Computed values

Calculations on the transition state of the gas-phase silylation Rh(C2H4)2(acac) + Si2H6 → Rh(C2H4)2(SiH3) + SiH3OC(CH3)(CHC(CH3)(O)) (singlet path, step 2 of 2; acac: acetylacetonate) with ωB97X-D3(BJ) yield a Si-O bond distance (bond that forms during the reaction) of 1.81 Å and a Si-O Mayer bond order (bond formed by the reaction) of 0.66.

With rev-vdW-DF2, we obtain for Ti(NH)Br2* → Ti(HBr)NBr* on N/Ti-terminated TiN(100) a N-H bond length in the transition state (breaking bond) of 2.67 Å, a Br–H distance in the transition state, forming bond of 1.47 Å, a magnitude of the imaginary frequency at the transition state in the rigid-slab approximation of 339 cm⁻¹, a q_Bader(ads) at the TS of -0.31 e and a zero-point vibrational energy correction to the forward reaction barrier of -0.12 eV.